First-principles data

DFT-r2SCAN gives the Ca-Hf-Pt-Al compound CaHfPt2Al (I-4m2, #119) a ρ(300 K) of 39.3 μΩ·cm.

DFT-r2SCAN predicts that ordered Cd0.2Zn0.8Se (R3m, #160) has a ρ of 5.345 g/cm³, an average nearest-neighbor distance of 2.469 Å, a unit cell dimension a of 4.059 Å, a lattice parameter c of 50.22 Å and a Se-site bond length averaged over the 4 nearest neighbours of 2.496 Å.

PET-MAD-S 1.6 (machine-learned potential) gives strontium copper selenide (SrCu2Se2) (I4/mmm, #139) a compression modulus of 64 GPa.

PET-OMat-S (machine-learned potential) gives AlB3PAs3 (Pm) a lowest Γ-point phonon frequency excluding acoustic modes (imaginary reported as negative) of 76.43 cm⁻¹.

DFT-PBEsol predicts that chromium nitride (Cr3N2) (R-3m, #166) (remark: doubtful) has a compression modulus of 196 GPa.

DFT-r2SCAN gives ordered ZnSe0.125Te0.875 (P-42m, #111) a lowest Γ-point phonon frequency excluding acoustic modes (imaginary reported as negative) of 49.93 cm⁻¹.

DFT-r2SCAN predicts that ordered Ga1.5Al0.5NSb (R3m, #160) has a volume of 19.2 Å^3/atom.

DFT-PBEsol predicts that FeSi-type CoSi (under uniaxial strain of +2.4% in the [110] direction, other dimensions fixed) has a lowest Γ-point phonon frequency excluding acoustic modes (imaginary reported as negative) of 184.1 cm⁻¹.

DFT-PBEsol predicts that indium aluminum nitride (In2AlN3) (P3m1, #156) (remark: without LO-TO splitting) has a maximum zone-center phonon frequency (no LO-TO splitting) of 734 cm⁻¹.

DFT-HSE06 gives Mg4 O2 S3 Sr1 (Cm, #8) a calculated band gap Eg of 3.32 eV.

r2SCAN+D3(BJ)-ATM predicts that zirconium zinc nitride (Zr2ZnN) (R-3m, #166) has a ΔHf of -1.11 eV/atom.

rVV10 predicts that F6 N1 O2 Pt1 (Cmmm, #65) (1 GPa) has a volume of 12.5 Å^3/atom.